* Ga3 Ir1 Rh2 in P4/mmm: r2SCAN meta-GGA mean density of states in a window of roughly ±0.4 eV centred on E$_F$ 0.400 states/eV per atom
* Al2 Ru3 Ti1 in Cmmm: r2SCAN meta-GGA mean density of states in a window of roughly ±0.4 eV centred on E$_F$ 0.657 states/eV per atom